Computed values

compound & system & functional & a$_{iso}$(¹⁴N) [MHz] & axial part b of the ¹⁴N hyperfine interaction (A∥ = a$_{iso}$ + 2b) [MHz] & ¹⁴N NQCC [MHz] & nuclear quadrupole coupling asymmetry η & site spin magnetisation (Voronoi-cell integration) [electrons] & spin-up minus spin-down s occupation in the atom's PAW sphere [electrons] \\
\hline
beta-Si$_{3}$N$_{4}$ & vacant Si site, charge 0, spin 1, about Cs symmetry, nucleus: N with 2 Si at 1.70 to 1.71 Å, with the most spin, mean of 2 alike & HSE06 hybrid DFT & 11.6 & 18.6 & 5.68 & 0.56 & 0.819 & 0.018 \\